{"formula": "monoclinic Ba8PdPtP2", "sg": "C2/m, no. 12", "xc": "r2SCAN", "remark": "doubtful: the cell may not be fully relaxed", "alloy formation enthalpy from the P2/m parent compounds Ba4PtP and Ba4PdP [meV per atom]": -0.475}